SevenNet-0 (machine-learned potential) gives trigonal SrLa₂ (P3̄m1) a ΔEf of 0.1 eV/atom.

EV93 gives monoclinic V₃Co₇(100) surface (C2/m) (t_film = 6.2 Å) (remark: doubtful) a work function φ of 3.5 eV.

MACE-MPA-0 (machine-learned potential) predicts that a K dopant on a Sr site (K_Sr) in tetragonal Sr₂IrAuC (P4/mmm) (substitution level 1/12) has a ΔE_sub of 1.3 eV.

r2SCAN meta-GGA predicts that orthorhombic FeCo₂B(010) surface (Pnma) (t_film = 16.3 Å) has a work function φ of 4.0 eV.

SOGGA predicts that the (101) surface of Ba2LaRh (P4/nmm) (12.0 Å film) has a work function φ of 2.4 eV.

r2SCAN meta-GGA predicts that orthorhombic CsFe₂Se₃(110) surface (Cmcm) (t_film = 7.4 Å) (remark: doubtful: it includes the strain energy of another functional's geometry) has a surface energy per unit area of 0.1 J/m².

r2SCAN meta-GGA predicts that a neutral Se vacancy in CuAsSe (Pnma) (24-atom cell) has a mean radial displacement of the defect's first coordination shell (positive outward) of 0.283 Å and a maximum change in position of a host atom of 0.512 Å.

DFT (PBEsol) gives neutral Sc on the La site (Sc_La) in cubic LaScNi₄ (F4̄3m) (periodic cell with 24 atoms) a density of states N(E) averaged over approximately EF ± 0.4 eV of 0.743 states/eV per atom.

PET-OMAD-S (machine-learned potential) predicts that RbIn4I5 (I4/m) has a volume per atom of 41 Å^3/atom.

DFT-LDA gives tetragonal Au₅CuBi₄ (I4) a density of states N(E) averaged over approximately EF ± 0.2 eV of 0.432 states/eV per atom.

PBEsol+D3(BJ) predicts that a Si dopant on a Ge site (Si_Ge) in tetragonal SrMg₆Ge₂ (P4/mmm) (substitution level 1/8) has a density of states N(E) averaged over approximately EF ± 0.4 eV of 0.356 states/eV per atom.

optB88-vdW gives a neutral Ir vacancy defect (Vac_Ir) in orthorhombic Sr₂IrAuIn₄ (Amm2) (32-atom cell, chemical potentials of the pure elements) (remark: doubtful: it includes the strain energy of another functional's geometry) a formation energy E_f of 0.9 eV.

r2SCAN meta-GGA predicts that a Tl dopant on a Hg site (Tl_Hg) in stannite-type Cu₂HgGeTe₄ (substitution level 1/4) has a calculated occupied-unoccupied gap of 0.000 eV.

r2SCAN meta-GGA predicts that the (100) surface of CdHg4SSe4 (I-4m2) (8.6 Å film) has a surface energy per unit area of 0.2 J/m².

GW (G₀W₀@r²SCAN) gives monoclinic K₂MgZrSe₂S₂ (P2/m) a calculated bandgap energy of 2.4 eV.

HSE12s predicts that orthorhombic Sc₃BiTe₂ (Immm) has a calculated bandgap energy of 0.0 eV.

PET-OMat-S (machine-learned potential) gives orthorhombic Sc₈Ag₄Zn₃Cd (Fmm2) a G_Hill of 33.08 GPa, a VRH Young's modulus of 86.47 GPa, a highest Γ-point phonon frequency of the simulation cell of 227.5 1/cm, a mixing energy relative to Sc₂AgZn and Sc₂AgCd in the Pmma structure of 6.347 meV per atom, a Hill-averaged Poisson ratio of 0.307 and a polycrystalline longitudinal sound velocity of 4.565 km s⁻¹.

TM predicts that Ag2FeSnSe4 (Pmn21) (remark: not the ground state) has a largest on-site spin moment of 3.186 μ_B.

r2SCAN meta-GGA predicts that orthorhombic HfTaPt₂Si₂ (Pmn2₁) has a calculated density of 14.40 g/cm³, a mean NN distance of 2.514 Å, an a-axis length of 3.844 Å, a unit cell dimension b of 6.491 Å, a c-axis lattice parameter of 7.447 Å and an average distance d_avg from Hf to the 15 nearest atoms of 3.002 Å.

r2SCAN meta-GGA predicts that monoclinic LaZnAl (C2/m) has a minimum atomic pair distance r_min of 2.640 Å.

HSE06 hybrid DFT predicts that hexagonal Ga₃P₂As (P6₃mc) has a calculated maximum gap around the Fermi energy of 1.788 eV and a calculated occupied-unoccupied gap of 1.788 eV.

HSEsol gives tetragonal Cs₂CuAuCl₂Br₄(100) surface (I4/mmm) (t_film = 14.9 Å) a conduction band minimum below the vacuum level of 5.0 eV.

PBEsol+D3(BJ) gives tetragonal BaZnIn₃(100) surface (I4mm) (t_film = 7.1 Å) a work function φ of 3.6 eV.

SCAN predicts that tetragonal ordered Ga₀.₂Al₀.₈Sb(100) surface (I4̄m2) (t_film = 8.7 Å) has an ionization potential (IP) of 5.0 eV.